When one additional Ar atom incorporated in an amorphous Ru50Ta50 matrix (mean over cells, most stable site half filled in equilibrium with ideal Ar gas) is calculated with RPBE on rescaled r²SCAN geometries (remark: not checked against measurements; a site's energy may be too low, if the glass itself settled; a most stable site has a host atom moved to another place, and a lower one may have been missed; a learned potential made the glass), the base-10 logarithm of the gas pressure in bar at 25 °C is 116.5, the base-10 logarithm of the gas pressure in bar at 100 °C is 94.4 and the base-10 logarithm of the gas pressure in bar at 400 °C is 55.3.
When one additional O atom incorporated in an amorphous Ni50Ta50 matrix (mean of cells, lowest-energy site at occupancy 0.5, equilibrated with ideal spin-triplet O2 gas) is calculated with r²SCAN (remark: not checked against measurements; the glass itself settled at a site, which makes this unsure; a most stable site has a host atom moved to another place, and a lower one may have been missed; a learned potential made the glass), the base-10 logarithm of the gas pressure in bar at 25 °C is -125.7, the base-10 logarithm of the gas pressure in bar at 100 °C is -98.5 and the base-10 logarithm of the gas pressure in bar at 400 °C is -50.5.
We ran RPBE on rescaled r²SCAN geometries on one additional O atom incorporated in an amorphous Mo2C matrix (mean of cells, lowest-energy site at occupancy 0.5, equilibrated with ideal spin-triplet O2 gas) (remark: not checked against measurements; a most stable site has a host atom moved to another place, and a lower one may have been missed; a learned potential made the glass) and found that its base-10 logarithm of the gas pressure in bar at 25 °C is -56.3, its base-10 logarithm of the gas pressure in bar at 100 °C is -43.0 and its base-10 logarithm of the gas pressure in bar at 400 °C is -19.6.
We ran r²SCAN on one additional O atom incorporated in an amorphous W4N matrix (mean of cells, lowest-energy site at occupancy 0.5, equilibrated with ideal spin-triplet O2 gas) (remark: not checked against measurements; a site's energy may be too low, if the glass itself settled; a most stable site has a host atom moved to another place, and a lower one may have been missed; the glass itself settled at a site, which makes this unsure; a cell of the glass isn't fully settled; the search's rougher settings may have chosen the wrong site or path; a learned potential made the glass) and found that its base-10 logarithm of the gas pressure in bar at 25 °C is -87.6, its base-10 logarithm of the gas pressure in bar at 100 °C is -68.0 and its base-10 logarithm of the gas pressure in bar at 400 °C is -33.4.